DFT results

r²SCAN+rVV10 predicts that MgSe (Pmmn) has a distance to the next valence band of 0.00 eV.

r2SCAN meta-GGA gives YAg3Sc2Se6 (C2/m) a distance to the next valence band of 0.00 eV.

r²SCAN+rVV10 predicts that CsBiHgCl6 (P312, #149) has a distance to the next valence band of 0.08 eV.

r2SCAN meta-GGA predicts that CaBe2N2 (I4/mcm, #140) has a distance to the next valence band of 0.24 eV.